Simulation summary

compound & space group & case & functional & remark & isotropic ⁷⁵As hyperfine coupling a [MHz] & axial ⁷⁵As hyperfine coupling b (A∥ = a + 2b) [MHz] \\
\hline
zinc-blende GaAs & F-43m & O on As's site next to S on As's site, charge +1, spin 1/2, about Cs symmetry, nucleus: As with 4 Ga at 2.45 to 2.46 Å, 6.23 Å from the atom with the most spin, mean of 2 alike & PBEsol on HSE06 geometries & this charge is never the stable one; the isotropic part lacks core polarization; in a test radical the isotropic part was over 25% off the all-electron value & 42.1 & 6.14 \\